{"compound": "(111) silicon with a SiO2 overlayer", "system": "Si dangling bond (backed by three Si, a centre of the Pb family) near the interface, in the silicon, 0.8 Å away from interface 2", "method": "TASK", "remark": "one site in one model; shallow levels aren't counted", "most stable defect charge state with the Fermi energy at the top of the silicon valence band [e]": 0.00, "stable defect charge at the n-type limit of the Si gap (EF = E_CBM) [e]": -1}
{"compound": "ordered Sc0.125Al0.875N", "space_group": "Cm, no. 8", "system": "phosphorus incorporated on the aluminum sublattice (PAl), ordered alloy, Wyckoff position 2a, coordinated by 4 N at an average distance of 1.91 Å", "method": "DD-RSH-CAM", "remark": "a charge may not be stable", "ZPL energy for hole capture by the -1 charge state [eV]": 4.89, "Franck–Condon relaxation energy on hole trapping by the -1 charge state [eV]": 1.57, "average phonon energy for hole capture in charge state -1 [meV]": 54, "S (Huang–Rhys, lower bound) for h⁺ capture at q = -1": 29.3, "classical nonradiative hole-trapping barrier (defect charge -1 before capture) [eV]": 1.75, "PL peak position for radiative hole capture by the -1 charge state [eV]": 3.32}
{"compound": "Al3V", "space_group": "I4/mmm, no. 139", "system": "(102) face, axes: 3.8 × 3.8 × 8.3 Å", "method": "RPBE//rev-vdW-DF2", "remark": "not checked against measurements", "work function Φ [eV]": 3.97}
{"compound": "H2O/β-Si3N4(0001) adsorption system with site densities of 6.0 per nm² for NH2 and 6.0 per nm² for NH", "system": "molecular adsorption, coverage 0.67 nm⁻²", "method": "RPBE-D3//r2SCAN+rVV10", "remark": "not checked against measurements", "E_ads (negative for stable adsorption) [eV]": -0.55}
{"compound": "oxygen at the coincidence interface joining Rh(111) to bcc Ta(110)", "system": "areal solute density 1/0.75 nm⁻², commensurate 6:5 surface cells, θ = 19.5°, ε(Ta) = -0.4%, -2.4%", "method": "RPBE", "remark": "not checked against measurements; an idealized interface, with no sites tried inside the Ta", "E_seg at the most stable segregation site, relative to an interstitial site in bulk Rh (negative if bound) [eV]": -4.36}
{"compound": "OH-terminated amorphous InGaZnO4 (6.9 OH nm⁻²)", "system": "O atom (bonded to Mo, and to Zn of the surface) of intact adsorbed MoO2Cl2, 0.86 nm⁻² coverage", "method": "r2SCAN+rVV10", "remark": "one small patch, and a learned potential made the glass; the surface is metastable, as it has a lower form; partly dissociated, with a bond stretched by over 18%; at best metastable, as a reacted form is lower; a bond of the surface opens", "bonded O–Mo distance [Å]": 1.71, "O(adsorbate)-Zn(surface) bond distance [Å]": 2.19, "vertical distance above the highest heavy atom of the adsorbate-free surface [Å]": 0.0}
{"compound": "Σ3 [1-10]((110)/(114)) asymmetric tilt GB of fcc Cu", "method": "DFT-PBEsol", "remark": "the same calculation in r2SCAN missed its lab check", "grain boundary energy per unit area [J m⁻²]": 0.489}
{"compound": "Ru(cyclo-CH2CHCHCHCHCH)(CO)3 adsorbed on the Ru(10-15) surface", "method": "optB88-vdW//rev-vdW-DF2", "remark": "the same calculation in rev-vdW-DF2 missed its lab check", "ΔE_form (ref. Ru(s), CH4(g), H2O(g), H2(g)) [eV]": 7.32}
{"compound": "baddeleyite-type HfO2", "system": "interstitial rhodium (Rh_i), M_tot = 1 μ_B at q = 0, M_tot = 0 μ_B at q = -1", "method": "HISS", "remark": "one charge is never the lowest (negative U); a lower electronic state was found; one vibration describes it poorly; the host also self-traps holes; such barriers missed their lab check, and real ones can be far lower", "Marcus hole-capture barrier, q = -1 [eV]": 1.56}
{"compound": "bare W(110)", "system": "reaction BuCN → C5H8N* + H* (by C-H scission; BuCN = pentanenitrile), 1.13 nm² cell, gas at 10 Pa", "method": "transition-state theory on optB88-vdW//r2SCAN+rVV10", "remark": "r2SCAN+rVV10 missed its lab check on sticking probabilities; assumes that the H is carried off", "log10 of the net rate per site in s⁻¹ at 150 °C, ignoring competing reactions": 3.7, "log10 of the net rate per site in s⁻¹ at 250 °C, ignoring competing reactions": 4.4, "log10 of the net rate per site in s⁻¹ at 350 °C, ignoring competing reactions": 4.4, "log10 of the net rate per site in s⁻¹ at 450 °C, ignoring competing reactions": 4.3}
{"compound": "gas-phase reaction Zr(NMe2)3(O2CH) → ZrH(NMe2)3 + CO2", "method": "transition-state theory on PBE0-D3(BJ)", "remark": "not checked against measurements; the saddle lies below the separated products", "log10 of the high-pressure-limit rate constant in s⁻¹ at 200 °C": -6.5, "log10 of the high-pressure-limit rate constant in s⁻¹ at 300 °C": -3.0, "log10 of the high-pressure-limit rate constant in s⁻¹ at 400 °C": -0.5}
{"compound": "a free-standing (110) film of 6 cation layers cut from tetragonal (P42/nmc) ZrO2", "system": "indexed on a 3.6 × 3.6 × 5.2 Å cell, at +3% biaxial strain, bare, held to its symmetry", "method": "r2SCAN+rVV10", "remark": "the same calculation in HSE06 missed its lab check; keeps its phase only while its symmetry is held; the k-mesh can miss a band edge", "ionisation energy I from bulk Ev (mean of top and bottom faces) [eV]": 7.85}
{"compound": "wurtzite ZnO co-doped with Li (4.17% of cation sites) and Al (4.17% of cation sites)", "system": "stress-free, Zn44Li2Al2O48 SQS supercell, one configuration, monodomain", "method": "DFT-PBEsol", "remark": "the same calculation in r2SCAN+rVV10 missed its lab check", "piezoelectric charge constant d33 [pm/V]": 11.6, "piezoelectric charge constant d31 [pm/V]": -5.8, "piezoelectric charge constant d15 [pm/V]": -13.1, "effective piezoelectric coefficient d33,f of a clamped film along c [pm/V]": 5.89}
{"compound": "gas-phase dissociative electron attachment e⁻ + SbH(NHMe)2 → SbH(NHMe) + NHMe⁻", "method": "B2GP-PLYP-D3(BJ)//ωB97X-D3(BJ)", "remark": "not checked against measurements", "thermodynamic threshold energy at 0 K [eV]": 2.08}
{"compound": "amorphous In2O3", "system": "In atom (bonded to 5 O; 3.45 Å from the defect) at interstitial H (charge -1; as H on metal; nearest metals In at 1.8 Å, In at 1.9 Å, In at 2.8 Å, In at 2.9 Å and In at 3.5 Å)", "method": "DFT-r2SCAN", "remark": "not checked against measurements; a learned potential made the glass; usually not the lowest form at this charge; without the cell's charged background, about 0.2 eV higher per unit of positive charge; with the core hole its sign may differ", "initial-state In 1s core-level binding energy shift relative to the In average in the defect-free film [eV]": 0.22, "initial-state indium 1s core-electron binding energy minus that of the same atom without the defect [eV]": 0.04}
{"compound": "the gas-phase dissociation MoO2(NEt2) → MoO(NEt2) + O", "method": "PBE0-D3(BJ)//ωB97X-D3(BJ)", "remark": "not checked against measurements", "bond strength (BDE, 0 K) [eV]": 6.41}
{"compound": "W5Si3", "space_group": "I4/mcm", "system": "interstitial W", "method": "RPBE", "remark": "the same calculation in r2SCAN missed its lab check on diffusion in compounds; its lowest form is W on Si's site plus Si interstitial; a lower path may exist", "Esp − E_unrec (∥ c), saddle point minus unreconstructed defect [eV]": 1.45}
{"compound": "Al-for-Hf substitution at a (011)-plane 90° domain wall with head-to-tail polarization in the Pca2_1 phase of Hf0.5Zr0.5O2", "system": "a twin that exchanges b and c, by the operation (a,c,b), cations ordered in planes that alternate along a, charge -1, defect at (0, 0, 0) of the non-polar parent's cell, one defect per 75 Å² of wall", "method": "r2SCAN+rVV10", "remark": "not checked against measurements; the periodic cell distorts the wall's potential step; uncorrected for its images' field, which can attract the wall", "defect energy offset between the two domains, magnitude [eV]": 0.000}
{"compound": "a (111) superlattice of perovskite SrTiO3 and SrZrO3", "system": "2 and 2 cation planes in turn, stress-free", "method": "DFT-PBEsol", "remark": "not checked against measurements", "total energy minus the combined energy of 0.5 SrTiO3 and 0.5 SrZrO3, each in the perovskite structure [meV per formula unit]": 85.7}
{"compound": "the aqueous equilibrium [HfF4(OH)2]²⁻ + HF ⇌ [HfF5(OH)]²⁻ + H2O", "method": "r2SCAN-D4/SMD//B3LYP-D4 with no outer waters", "remark": "not checked against measurements, and ωB97M-V/SMD's mean absolute error on binding constants is 8.1 log units", "decadic logarithm of Keq at 25 °C": 12.1}
{"compound": "reaction in water in which H2O2, acting with the H3O⁺ cation, oxidizes the Ge–Si bond of Ge(SiH3)(OH)2-SiH3 (a molecular model of SiGe)", "system": "stepwise oxidation by 1 molar preassociated etchant with 3 added explicit waters", "method": "r2SCAN-D4/SMD//B3LYP-D4", "remark": "this method missed its lab check; ωB97M-V's barriers for Ge and SiGe are far above those from measured etch rates", "Gibbs free energy barrier at 25 °C (largest rise from the reactants or any preceding minimum) [kJ mol⁻¹]": 82.5, "log10(k_Eyring/s⁻¹) per bond at 25 °C with 1 mol/L pre-associated etchant": -1.7}
{"compound": "Cu interstitial in a-MgAl2O4", "system": "electron chemical potential at midgap", "method": "HSE06 on r2SCAN geometries", "remark": "not checked against measurements; a learned potential made the glass", "stable charge state q [e]": 1}
{"compound": "complexation reaction [Ru(H2O)6]³⁺ + C3H2O4²⁻ = [Ru(C3H2O4)(H2O)4]⁺ + 2 H2O in water", "system": "ligand, in any protonation state: malonate", "method": "LC-ωPBE-D3(BJ)/SMD//B3LYP-D4 with no outer waters", "remark": "the same calculation in ωB97M-V/SMD missed its lab check; the method's mean absolute error on like measurements is 8.8 log units", "log10 of the association constant at 25 °C": 27.1}
{"compound": "Pt(111) without adsorbates", "system": "one impact of a neutral 6.8 eV Xe atom, incidence angle 45° from the surface normal, impact parameters 1.72 and 1.99 Å to two top-layer Pt atoms, slab at 0 K, depth measured from the topmost host atom, positive inward", "method": "r2SCAN molecular dynamics", "remark": "one trajectory, not a mean", "projectile depth at 135.2 fs [Å]": -1.96, "projectile depth at 187.8 fs [Å]": -2.33, "projectile depth at 237.7 fs [Å]": -2.97, "projectile depth at 287.2 fs [Å]": -3.65, "projectile depth at 336.8 fs [Å]": -4.32}